Simulation summary

compound & symmetry & system & method & remark & computed band gap [eV] \\
\hline
tetragonal TiTaSb & I4/mmm & (100) surface, film 6.0 angstroms in thickness & HSE06 & - & 0.0 \\
orthorhombic MnFe$_{2}$Ga & Immm & (010) surface, film 8.0 angstroms in thickness & HISS & - & 0.0 \\
cubic Al$_{4}$Te$_{3}$S & Pm-3m & - & r2SCAN-L & - & 0.0 \\
Zr4N & Cmce & (110) surface, 5.6 Å film & HSE06 & - & 0.0 \\
monoclinic Sc$_{6}$As$_{2}$S & C2/m & (010) surface, film 5.6 angstroms in thickness & HSE06 & - & 0.0 \\
orthorhombic Rh$_{2}$B & Pnnm & - & HSE06 & - & 0.0 \\
trigonal La$_{3}$In$_{2}$Ge & P-3m1 & - & vdW-DF3-opt1 & - & 0.0 \\
orthorhombic Pb$_{4}$CdTeS$_{4}$ & Immm & - & LMBJ & - & 1.0 \\
rhombohedral Sr$_{2}$PdZn & R3m & - & r2SCAN & - & 0.0 \\
Mg2BeHg9S6Te6 & Cm & - & HSE06 & doubtful: the k-mesh, or the interpolation on it, may be too coarse & 0.2 \\
tetragonal Mo$_{2}$RhNi & P4/mmm & - & r2SCAN & - & 0.0 \\
MoOCl4 & I4 & - & revTPSS & - & 1.3 \\
delafossite LaCuO$_{2}$ & - & - & HSE06 & - & 4.0 \\
La$_{2}$AuGe & - & slab cut parallel to the (110) plane, slab thickness of about 10 Å, surface indexed in the ordered cell & HSEsol & - & 0.0 \\
triclinic HgVO$_{3}$ & P-1 & - & HSE06+D3(BJ) & - & 2.9 \\
hexagonal LaCuIn & P-62m & - & HSE06 & - & 0.0 \\